Computed values

aqueous oxidation of the Si-Si bond of SiF-Si across the dimer of a nine-atom cage cut from Si(100) and capped with H (a cluster model of silicon) by HO2⁻, 3 further explicit waters, etchant at 1 mol/L, multistep oxidation / LC-ωPBE-D3(BJ)/SMD//B3LYP-D4 (remark: this method missed its lab check; no saddle was found, so a constrained structure stands in for it) / relative Gibbs energy of TS1 (Si-O formation, 25 °C, separated reactants taken as zero): 28.8 kJ/mol
Br2-induced oxidation in water of the In–P linkage in an In(OH)2(H2O)–PH2 cluster representing InP, 3 further explicit waters, etchant at 1 mol/L, multistep oxidation / PBE0-D3(BJ)/SMD//B3LYP-D4 (remark: this method missed its lab check; no saddle was found, so a constrained structure stands in for it; includes the metal's uptake of water; the metal may hold too few waters) / relative Gibbs free energy of TS1 vs. separated reactants (P–Br formation with Br–Br cleavage, 25 °C): 10.7 kJ/mol
SiH3-SiH3 as a silicon cluster model, Si-Si bond oxidized by HO2⁻(aq), 1 further explicit water, etchant at 1 mol/L, multistep oxidation / LC-ωPBE-D3(BJ)/SMD//B3LYP-D4 (remark: this method missed its lab check; in ωB97M-V/SMD it lies below a neighboring minimum, so is no barrier from that side; with so few waters the separated reactants lie too high, so the etchant seems too reactive) / relative Gibbs energy of TS1 (Si-O formation, 25 °C, separated reactants taken as zero): 31.1 kJ/mol
the aqueous cleavage of the Si-Br bond of Si(SiH3)3-Br (a cluster model of silicon after a halogen's etch) by HF2⁻, 3 further explicit waters, etchant at 1 mol/L, associative path / DLPNO-CCSD(T)/CBS//B3LYP-D4 plus ωB97M-V/SMD solvation (remark: this method missed its lab check; no saddle was found, so a constrained structure stands in for it) / relative Gibbs energy of TS1 (Si-F formation, 25 °C, separated reactants taken as zero): 24.5 kJ/mol / ΔG of TS2 vs. separated reactants (Si–Br cleavage, 25 °C): -15.2 kJ/mol
the aqueous cleavage of the Ge-N bond of GeF3-NHGe(OH)3 (a cluster model of the oxidised surface of a nitride of Ge) by water, 3 further explicit waters, in pure water, associative path / PBE0-D3(BJ)/SMD//B3LYP-D4 (remark: this method missed its lab check; no saddle was found, so a constrained structure stands in for it) / relative Gibbs energy of TS1 (Ge-O formation, 25 °C, separated reactants taken as zero): 12.9 kJ/mol
wet-etch reaction in which aqueous HF2⁻ breaks the Ge-Ge bond of germanium modeled as a GeH2(GeH3)-GeH3 cluster, 6 further explicit waters, etchant at 1 mol/L, direct path with no adduct / ωB97M-V/C-PCM//B3LYP-D4 (remark: this method missed its lab check; no saddle was found, so a constrained structure stands in for it) / Gibbs energy of the first transition state relative to the separated reactants, Ge-F forms, Ge-Ge breaks and 2 H transfers, 25 °C: 165.2 kJ/mol
Si-O bond cleavage of the Si(OH)3-OSi(CH3)3 cluster for a silylated oxide or low-k film, via acid hydrolysis by H3O⁺ in water, 3 further explicit waters, etchant at 1 mol/L, associative path / LC-ωPBE-D3(BJ)/SMD//B3LYP-D4 (remark: this method missed its lab check; in ωB97M-V/SMD it lies below a neighboring minimum, so is no barrier from that side; probably too high, as the hydronium must stay beside the bond) / Gibbs energy change at 25 °C on going from the separated reactants to transition state 1 (Si-O formation accompanied by 2 H transfers): 83.8 kJ/mol
Ge-Ge bond of the germanium cluster model GeH(GeH3)(OH)-GeH3 undergoing oxidation by H2O2 plus HF in aqueous solution, 3 further explicit waters, etchant at 1 mol/L, its parts already together, multistep oxidation / ωB97M-V/C-PCM//B3LYP-D4 (remark: this method missed its lab check; no saddle was found, so a constrained structure stands in for it) / ΔG‡(TS1) vs. separated reactants (Ge–O formation + H transfer, 25 °C): 86.8 kJ/mol
HO2⁻-mediated Si–H bond oxidation of the Si model cluster Si(SiH3)3–H in water, no further explicit waters, etchant at 1 mol/L, multistep oxidation / LC-ωPBE-D3(BJ)/SMD//B3LYP-D4 (remark: this method missed its lab check; no saddle was found, so a constrained structure stands in for it; in ωB97M-V/SMD it lies below a neighboring minimum, so is no barrier from that side; with so few waters the separated reactants lie too high, so the etchant seems too reactive) / relative Gibbs energy of TS1 (Si-O formation, 25 °C, separated reactants taken as zero): 30.8 kJ/mol
aqueous H2O2/HCl oxidation of the edge SiF2-Si bond on an H-terminated Si10 cage representing Si(100), 3 further explicit waters, etchant at 1 mol/L, its parts already together, multistep oxidation / LC-ωPBE-D3(BJ)/SMD//B3LYP-D4 (remark: this method missed its lab check; in ωB97M-V/SMD it lies below a neighboring minimum, so is no barrier from that side) / ΔG‡(TS1) vs. separated reactants (Si–O formation + H transfer, 25 °C): 55.8 kJ/mol
neutral aqueous hydrolysis of SiF3–NHBH2 (a cluster mimicking SiBN) at the Si–N bond, 3 further explicit waters, in pure water, associative path / DLPNO-CCSD(T)/CBS//B3LYP-D4 plus ωB97M-V/SMD solvation (remark: this method missed its lab check; no saddle was found, so a constrained structure stands in for it; in ωB97M-V/SMD it lies below a neighboring minimum, so is no barrier from that side) / relative Gibbs energy of TS1 (Si-O formation, 25 °C, separated reactants taken as zero): 24.5 kJ/mol
Si-O cleavage by aqueous HO2⁻ (O-O bond preserved) in a Si(OSiH3)3-OH cluster representing SiO2, 3 further explicit waters, etchant at 1 mol/L, associative path / ωB97M-V/C-PCM//B3LYP-D4 (remark: this method missed its lab check) / relative Gibbs energy of TS1 (Si-O formation, 25 °C, separated reactants taken as zero): 20.1 kJ/mol / Gibbs energy change from the separated reactants to the first intermediate (adduct) at 25 °C: -5.1 kJ/mol / ΔG(separated reactants → TS2) at 25 °C (H transfer): 39.8 kJ/mol / G(INT2, adduct) − G(separated reactants) at 25 °C: 37.8 kJ/mol / Gibbs free energy of TS3 (Si-O bond cleavage) relative to the separated reactants at 25 °C: 50.5 kJ/mol